DFT results

| crystal | space group | case | theory | remark | result | experiment |
|---|---|---|---|---|---|---|
| ordered Mg$_{0.4}$Hg$_{0.4}$Zn$_{0.2}$S | I$\bar{4}$m2, No. 119 | - | MACE-MPA-0 (machine-learned potential) | - | formation energy -0.77 eV/atom | - |
| potassium fluoroselenite (KSeO$_{2}$F) | P2$_{1}$/m, No. 11 | +0.8% strain applied along the [100] axis | hybrid DFT (HSE06) | - | longest distance from Se to its first shell of neighbours 1.633 Å; mean transverse strain -0.215 % | - |
| ZrVAl2 | P4/mmm | - | DFT (PBEsol) | - | bulk modulus 127 GPa | - |
| TaVNbRu | P4mm, No. 99 | - | HSEsol | - | lowest optical phonon at the zone centre (negative if imaginary) 139.0 cm⁻¹ | - |
| ScIr$_{2}$NiB | P4/mmm, No. 123 | - | HSEsol | - | volume 12.8 Å³/atom | - |
| CsRbK2BeAs2 | R3m | - | DFT (PBEsol) | - | formation energy -0.38 eV/atom | - |
| HgSnAsSb | I2$_{1}$2$_{1}$2$_{1}$, No. 24 | - | PET-OMAD-S (machine-learned potential) | without LO-TO splitting | highest zone-center phonon 200 cm-1 | - |
| wurtzite-stannite copper zinc silicon sulfide | - | under an applied pressure of 5 GPa | hybrid DFT (HSE06) | - | calculated band gap 2.94 eV | Cu2ZnSiS4 (orthorhombic, wurtzite-derived, Pmn21) at ambient pressure: band gap = 2.94 eV |